Formula & Space group & Case & Method & Azimuthally averaged tensile surface stress [N/m] \\
\hline
barium palladium phosphide BaPd2P2 & P4/mmm, no. 123 & (101)-oriented surface, terminated by a half layer of Pd, with P beneath & DFT-r2SCAN & 0.9 \\
MnAl6 & Cmcm & (111) surface, ending in Al over Al and Al & DFT-r2SCAN & 0.9 \\
(10-1)-oriented NaPTeO5 surface & P-1, no. 2 & Na-terminated, with O beneath & DFT-r2SCAN & 0.0 \\
bonshtedtite (sodium iron carbonate phosphate) & - & (100)-oriented surface, O-terminated, with O and NaFeO2 beneath & r2SCAN+U & 0.1 \\
rhodium zinc germanide Rh2ZnGe & Fm-3m, no. 225 & (111)-oriented surface, terminated by a half layer of Zn, with Rh beneath & DFT-r2SCAN & 2.3 \\
HfCuGe & Pnma & (001) surface, ending in Cu over Ge & DFT-r2SCAN & 2.0 \\
Sc2SiS & Cmcm & (010) surface, ending in S over Sc & DFT-r2SCAN & 2.0 \\
calcium iron silicide CaFe2Si2 & I4/mmm, no. 139 & (001)-oriented surface, terminated by a half layer of Ca, with Si beneath & DFT-r2SCAN & 0.8 \\
Fe-Ga compound Fe3Ga4 & C2/m, no. 12 & (001)-oriented surface, terminated by 2 Ga, with Fe beneath & DFT-r2SCAN & 2.0 \\
gadolinium titanium oxide Gd2TiO5 & Pnma, no. 62 & (210)-oriented surface, terminated by 3 O, with O beneath & DFT-r2SCAN & 1.9 \\
(010)-oriented Ti6SiN4 surface & Cmcm, no. 63 & terminated by 2 Ti, with Si beneath & DFT-r2SCAN & -0.3 \\
(001)-oriented C49 titanium disilicide surface & - & TiSi2-terminated, with TiSi2 beneath & DFT-r2SCAN & 2.2 \\